Within DFT-r2SCAN, Sc2Rh4ZnAl (P4/mmm) is found to have an electric field gradient (EFG) V_zz at aluminum nuclei of -0.11 ×10²¹ V/m², an EFG asymmetry parameter η at the Al site of 0.00, a magnitude of the Al quadrupole coupling constant of 0.395 MHz and a highest NQR transition frequency for Al of 0.118 MHz.

Within DFT-r2SCAN, Sc2Co3Pt (P63/mmc) is found to have a mean atoms-in-molecules (AIM) basin volume for Sc of 10.7 Å3, a mean atoms-in-molecules (AIM) basin volume for Co of 14.5 Å3 and a mean atoms-in-molecules (AIM) basin volume for Pt of 23.0 Å3.

Y2Cs2SeS3 (No. 156) was studied in r²SCAN+rVV10, where its average Bader charge of Cs equals 0.78 e, its average Bader charge of Y equals 2.03 e, its average Bader charge of Se equals -1.36 e and its average Bader charge of S equals -1.42 e.

Al3FeNa4O8 (No. 1) was studied in r²SCAN+U, where its mean atoms-in-molecules (AIM) basin volume for Na equals 8.7 Å3, its mean atoms-in-molecules (AIM) basin volume for Fe equals 9.8 Å3, its mean atoms-in-molecules (AIM) basin volume for Al equals 3.6 Å3 and its mean atoms-in-molecules (AIM) basin volume for O equals 18.3 Å3.

V2AmO5 (No. 59) was studied in r²SCAN+U, where its shortest V–O bond length equals 1.69 angstrom and its shortest Am–O bond length equals 2.40 angstrom.

Within DFT-r2SCAN, TaBaO2N (No. 99) is found to have a shortest Ta–N bond length of 1.84 angstrom, a shortest Ta–O bond length of 2.04 angstrom and a shortest Ba–O bond length of 2.84 angstrom.

ThRb5O5 (No. 12) was studied in DFT-r2SCAN, where its ρλ along the worst axis equals 258 ×10⁻¹⁶ Ω m² and its transport spin polarization equals -100 %.

Within r²SCAN+rVV10, SnNpCl6 (No. 148) is found to have an electron effective mass m_n* (density of states) of 6.4 m_e, a N_C (300 K) of 4e+20 cm⁻³, an energy offset of the next same-spin conduction band of 0.01 eV, a separation between the spin-up and spin-down conduction band minima of 0.62 eV, a hole eff. mass of 2.3 m_e and a m_dh* of 1.4 m_e.

Ga3Zr5 (No. 193) was studied in DFT-r2SCAN, where its μ_0M equals 0.085 T and its spin polarization at the Fermi level equals -13 %.

Ga2AuBa (No. 166) was studied in DFT-r2SCAN, where its Im ε_inter at ħω = 0.5 eV equals 50, its Im ε_inter at ħω = 0.75 eV equals 36, its Im ε_inter at ħω = 1 eV equals 24, its Im ε_inter at ħω = 1.25 eV equals 18, its Im ε_inter at ħω = 1.5 eV equals 12 and its Im ε_inter at ħω = 2 eV equals 7.8.

Within r²SCAN+rVV10, IrBiBr6 (No. 5) is found to have a mean atoms-in-molecules (AIM) basin volume for Bi of 22.2 Å3, a mean atoms-in-molecules (AIM) basin volume for Ir of 16.5 Å3 and a mean atoms-in-molecules (AIM) basin volume for Br of 34.7 Å3.

AuPt3Sr2Ge4 (No. 115) was studied in DFT-r2SCAN, where its electric field gradient (EFG) V_zz at strontium nuclei equals 0.95 ×10²¹ V/m², its EFG asymmetry parameter η at the Sr site equals 0.83, its magnitude of the Sr quadrupole coupling constant equals 6.98 MHz and its highest NQR transition frequency for Sr equals 1.10 MHz.